Simulation summary

r2SCAN+rVV10 run on Hg2P2Se6 (C2/c) finished: C44 = 8.1 GPa, C55 = 5.6 GPa, C66 = 19.7 GPa, C15 = -1.6 GPa, C25 = 0.5 GPa, C35 = 1.3 GPa
r2SCAN run on orthorhombic Al2 Cu2 Ga1 Sr1 (Cmcm, no. 63) finished: C11 = 120 GPa, C12 = 50.3 GPa, C13 = 33.0 GPa, C22 = 137 GPa, C23 = 59.1 GPa, C33 = 164 GPa
r2SCAN run on orthorhombic P1 S1 Tb1 (Pnma, no. 62) finished: C11 = 189 GPa, C12 = 17.0 GPa, C13 = 50.8 GPa, C22 = 216 GPa, C23 = 41.6 GPa, C33 = 165 GPa
r2SCAN run on hexagonal Ni5 Si3 (P6₃/mcm, no. 193) finished: C11 = 311 GPa, C12 = 178 GPa, C13 = 96.7 GPa, C33 = 331 GPa, C44 = 45.4 GPa
r2SCAN+U run on monoclinic F8 Mn4 O1 (Cc, no. 9) finished: C44 = 20.1 GPa, C55 = 28.0 GPa, C66 = 10.8 GPa, C15 = 5.7 GPa, C25 = 6.3 GPa, C35 = 9.0 GPa
r2SCAN run on orthorhombic ordered Cd₀.₅Zn₀.₅S (Pmc2₁, no. 26) finished: C44 = 21.4 GPa, C55 = 20.1 GPa, C66 = 21.3 GPa
r2SCAN+rVV10 run on BaAg2SiTe2Se2 (C2) finished: C44 = 16.3 GPa, C55 = 17.3 GPa, C66 = 16.6 GPa, C15 = -10.6 GPa, C25 = -7.6 GPa, C35 = -12.9 GPa
r2SCAN run on tetragonal Ca5 Mg3 (P4/mmm, no. 123) finished: C11 = 35.3 GPa, C12 = 15.5 GPa, C13 = 20.3 GPa, C33 = 29.2 GPa, C44 = 24.4 GPa, C66 = 21.7 GPa
r2SCAN+rVV10 run on rhombohedral Cr1 S8 Zr3 (R-3m, no. 166) finished: C11 = 114 GPa, C12 = 30.5 GPa, C13 = 19.5 GPa, C33 = 36.2 GPa, C44 = 2.0 GPa, C14 = -0.1 GPa
r2SCAN+rVV10 run on monoclinic Sc2 Te4 Y1 (C2/m, no. 12) finished: C44 = 25.6 GPa, C55 = 28.4 GPa, C66 = 30.0 GPa, C15 = -2.5 GPa, C25 = 1.6 GPa, C35 = 6.9 GPa
r2SCAN run on Y2Ni2Sn (Cmmm) finished: C11 = 111 GPa, C12 = 76.2 GPa, C13 = 84.2 GPa, C22 = 160 GPa, C23 = 54.4 GPa, C33 = 114 GPa
r2SCAN+rVV10 run on monoclinic As1 Se1 Sn4 Te2 (P2/m, no. 10) finished: C46 = 18.7 GPa
r2SCAN run on HfTiFe2 (Fm-3m) finished: C11 = 390 GPa, C12 = 93.0 GPa, C44 = 82.1 GPa
r2SCAN+U run on monoclinic Cr1 K1 O7 V2 (P2/c, no. 13) finished: C46 = -16.6 GPa
r2SCAN run on monoclinic Ir1 Nb1 O6 Sr2 (P2₁/m, no. 11) finished: C44 = 59.3 GPa, C55 = 120 GPa, C66 = 55.5 GPa, C15 = -13.7 GPa, C25 = 22.2 GPa, C35 = 18.2 GPa
r2SCAN+rVV10 run on hexagonal ordered MoTe₀.₅Se₁.₅ (P-6m2, no. 187) finished: C11 = 171 GPa, C12 = 41.8 GPa, C13 = 11.5 GPa, C33 = 47.2 GPa, C44 = 16.0 GPa
r2SCAN run on orthorhombic In1 Zn1 Zr1 (Amm2, no. 38) finished: C44 = 57.9 GPa, C55 = 73.9 GPa, C66 = 78.6 GPa
r2SCAN run on monoclinic Bi2 Mo3 O16 Te2 (C2/c, no. 15) finished: C46 = 11.6 GPa
r2SCAN run on monoclinic Ba1 Cu1 P2 Zn1 (C2/m, no. 12) (remark: elastically unstable) finished: C11 = 109 GPa, C12 = 33.2 GPa, C13 = 30.8 GPa, C22 = 116 GPa, C23 = 30.0 GPa, C33 = 114 GPa
r2SCAN run on orthorhombic Sc2 Se1 Si1 (Cmcm, no. 63) finished: C44 = 45.8 GPa, C55 = 105 GPa, C66 = 56.2 GPa
r2SCAN run on CaY5Mg6 (Immm) finished: C11 = 88.6 GPa, C12 = 32.8 GPa, C13 = 1.5 GPa, C22 = 56.8 GPa, C23 = 34.7 GPa, C33 = 85.9 GPa
r2SCAN run on monoclinic dipotassium cyanamide (K₂CN₂) (C2/m, no. 12) finished: C44 = 6.8 GPa, C55 = 14.9 GPa, C66 = 12.6 GPa, C15 = -3.2 GPa, C25 = 0.7 GPa, C35 = 9.7 GPa
r2SCAN run on orthorhombic S1 Ta2 (Pbcm, no. 57) finished: C11 = 352 GPa, C12 = 105 GPa, C13 = 80.0 GPa, C22 = 262 GPa, C23 = 103 GPa, C33 = 252 GPa
r2SCAN run on tetragonal As2 Mn1 Ru1 Sr1 (I-4m2, no. 119) finished: C11 = 136 GPa, C12 = 47.2 GPa, C13 = 56.0 GPa, C33 = 85.8 GPa, C44 = 31.0 GPa, C66 = 47.7 GPa